Computed values

Crystal & System & Functional & Remark & Segregation energy from the ninth atomic layer to the second atomic layer (negative if favourable) [eV] & Segregation energy from the ninth atomic layer to the third atomic layer (between the dimer rows) (negative if favourable) [eV] & Segregation energy from the ninth atomic layer to the fourth atomic layer (under a dimer row) (negative if favourable) [eV] \\
\hline
clean Si(001)-2×1, strained by +3.0% in its plane & neutral S atom on Si's site, 2.51 nm² cell & r²SCAN+rVV10 & this method missed its lab check; a bare dimer is flat rather than buckled in some state; includes a rearrangement of the surface; on this stretched face a flat dimer may be lower; the dopant has lost some of that site's bonds; the reference's carrier lies at the surface, so it depends on that one's depth & -1.50 & -0.24 & -2.16 \\